Q: What does DFT-r2SCAN give for Rh₂YGe [P6₃/mmc]?
A: The electric field gradient Vzz at Rh is 4.91 ×10²¹ V/m² and the asymmetry parameter of the electric field gradient at Rh is 0.94.